Simulation summary

Ag$_5$Al$_3$ intermetallic (R3m, rhombohedral), substitutional Cd on the Ag site (site 4 of 5), 1 out of 20 | PBEsol (remark: doubtful) | DOS near E$_F$ (about ±0.4 eV) 0.275 states/eV per atom
barium gallium tin hydride (BaGaSnH) (P3m1, trigonal) | HISS+SOC | computed bandgap 0.93 eV
TiPt$_{12}$Sn$_3$ intermetallic (P4/mmm, tetragonal), substitutional Zn on the Sn site (site 1 of 2), 1 out of 6 | PBEsol | substitutional energy -0.07 eV
PbBrI (P-62m) | HSE06 | ΔH$_f$ -0.86 eV/atom
HfPd$_2$Au$_6$ intermetallic, (100)-oriented film, slab thickness of about 12 Å, indexed in the ordered cell, Au atoms nearest the surface replaced with Cu | HSE06 | computed bandgap 0.00 eV
BaPt2In (R-3m) | MVS | DOS near E$_F$ (about ±0.2 eV) 0.420 states/eV per atom | mean magnitude of the group velocity on the Fermi surface 5.714 10⁵ m/s
NbVC (C2/m), (010) surface, 4.5 Å film | HISS (remark: doubtful: it includes the strain energy of another functional's geometry) | γ$_{surf}$ 3.17 J/m²
rhodium cobalt selenide (Rh$_2$CoSe$_6$) (C2/m, monoclinic), (110)-oriented surface, film thickness 14.3 Å | r2SCAN | work function φ 5.43 eV
Fe$_5$Pt$_2$Ni intermetallic (Pbam, orthorhombic), neutral Fe vacancy (site 3 of 3), 32-atom supercell, referenced to the pure elements | BEEF-vdW (remark: doubtful: it includes the strain energy of another functional's geometry) | formation energy 1.59 eV
strontium magnesium rhodium oxide (Sr$_2$MgRhO$_6$) (I4/m, tetragonal) | MACE-MPA-0 (machine-learned potential) (remark: not the ground state) | ΔH$_f$ -2.11 eV/atom
cobalt aluminum boride (Co$_3$Al$_2$B$_2$) (Cmmm, orthorhombic) | BEEF-vdW | DOS near E$_F$ (about ±0.2 eV) 0.640 states/eV per atom
Ti$_5$Zn$_2$Al intermetallic (I4/mmm, tetragonal), (100)-oriented surface, film thickness 7.9 Å | PBEsol | computed bandgap 0.00 eV
yttrium zinc germanide (Y$_2$Zn$_6$Ge$_3$) (P-62m, hexagonal), (10-10)-oriented surface, film thickness 6.5 Å | r²SCAN+rVV10 | work function φ 3.76 eV
strontium ruthenium silver phosphide (SrRuAgP) (P4/nmm, tetragonal) | r2SCAN | atomic volume 21.8 Å3/atom
CoPS (Pmn21), (010) surface, 13.1 Å film | LDA | work function φ 5.36 eV
lanthanum hafnium arsenide (LaHfAs$_2$) (R-3m, rhombohedral) | PET-OMat-S (machine-learned potential) | G$_H$ 49.87 GPa | E$_{Hill}$ 126.9 GPa | elastic stiffness c11 153.5 GPa | elastic stiffness c12 49.54 GPa | elastic stiffness c13 72.86 GPa | elastic stiffness c33 137.4 GPa
Ti5NbC3N3 (P3m1), P substituting for N (site 3 of 3), 1 in 12 | PBEsol | substitutional energy 3.46 eV
Ag7Al (P4/mmm), Ni substituting for Al, 1 in 4 | r²SCAN+rVV10 | DOS near E$_F$ (about ±0.4 eV) 0.330 states/eV per atom
hafnium titanium germanide (HfTiGe) (P31m, trigonal), substitutional Zr on the Hf site, 1 out of 9 | r2SCAN | DOS near E$_F$ (about ±0.4 eV) 0.578 states/eV per atom
TlCdSbBr6 (P312), (11-20) surface, 3.6 Å film | r²SCAN+rVV10 | computed smallest valence-to-conduction band gap at the same k-point 2.332 eV
Ti4MnAu3 (P4/mmm), neutral Au-on-Ti antisite (13-fold site), 32-atom cell | r2SCAN (remark: doubtful: the cells may be in different spin or electronic states, so their differences needn't come from the stated change) | DOS near E$_F$ (about ±0.4 eV) 0.814 states/eV per atom | spin polarization ratio near the Fermi energy 0.67 % | net μ$_{spin}$ per cell 10.28 μB | max. atomic spin moment m$_s$ 2.126 μB
KCsSiH$_6$ (F-43m, cubic), substitutional In on the Si site, 1 out of 8 | OFR2 | net μ$_{spin}$ per cell 1 μB | max. atomic spin moment m$_s$ 0.066 μB
CsPbBr$_3$ (caesium lead bromide) (Cmcm, orthorhombic), (100)-oriented surface, film thickness 4.5 Å | HSE06 | CBM depth below vacuum 2.59 eV
Ga6AlP3As4 (Imm2), neutral Al-on-P antisite (site 3 of 3), 28-atom cell | LDA | computed largest energy gap near the Fermi level 0.455 eV | computed E$_{LUMO}$ − E$_{HOMO}$ 0.000 eV
TiSbSe$_4$, neutral Se vacancy (next to 2 Sb and 1 Ti) in a sheet, periodic cell with 36 atoms | PBEsol | DOS near E$_F$ (about ±0.4 eV) 0.290 states/eV per atom
tin magnesium zinc oxide (Sn$_4$MgZnO$_6$) (Pm, monoclinic) | PBEsol | hole conductivity effective mass (directional harmonic mean) 0.459 mₑ | median optical transition energy E$_{med}$ 3.234 eV | mixing energy relative to Sn$_2$ZnO$_3$ and Sn$_2$MgO$_3$ in the Pmn21 structure 0.904 meV atom⁻¹
Ta$_3$Cu$_2$ intermetallic (I4/mmm, tetragonal), neutral Cu vacancy, 25-atom supercell, Cu-rich conditions | HSE06 (remark: doubtful: it includes the strain energy of another functional's geometry) | formation energy 1.62 eV
RuIrCuAl (P4mm), (110) surface, 6.1 Å film | HISS+SOC | DOS near E$_F$ (about ±0.2 eV) 0.387 states/eV per atom
La2CrGa6 (Fm-3m), neutral Ga-on-Cr antisite, 36-atom cell | N12 (remark: not the ground state; doubtful) | net μ$_{spin}$ per cell 3.359 μB
magnesium lanthanum silicide (MgLa$_2$Si$_2$) (P4/mbm, tetragonal), substitutional Ca on the La site, 1 out of 12 | LDA | DOS near E$_F$ (about ±0.4 eV) 0.488 states/eV per atom
V$_6$IrAu intermetallic (Pm-3, cubic) | HSE06 | bulk modulus B 235 GPa
KAgZrF6 (P312), neutral K interstitial, 27-atom cell, from the pure elements | HSE06 | formation energy -1.66 eV